When a neutral Ba interstitial in BaIrPtO6 (P312) (27-atom cell) is calculated with r²SCAN, the net spin magnetization integrated over the cell is 6.923 Bohr magnetons and the maximum spin magnetic moment on a single atom is 0.943 Bohr magnetons.